At the HSE06 on r2SCAN geometries level, an In atom (bonded to 5 O at 2.08 to 2.18 Å) in amorphous indium zinc oxide with an atomic In:Zn ratio of 2:1 (quenched structure 6, no defects) (remark: such values missed their lab check, which had only other elements; a learned potential made the glass) shows a nuclear quadrupole interaction constant C_Q(¹¹⁵In) of -143 MHz. According to DD-r2SCAN, zinc at the aluminum position next to interstitial hydrogen in α-Al2O3 [R-3c] (lowest formation energy configuration for each q) (remark: the supercell may bias an open shell's anisotropy; not checked against measurements) has a lowest eigenvalue of the elastic dipole tensor in charge state +1, with the Fermi level at the VBM (positive for lattice expansion) of 9.7 eV, an elastic dipole P_mid (intermediate eigenvalue, positive for outward expansion of the crystal), charge +1, EF = VBM of 16.1 eV and an elastic dipole tensor, max. principal value (q = +1, EF at VBM, > 0 for expansion) of 18.8 eV.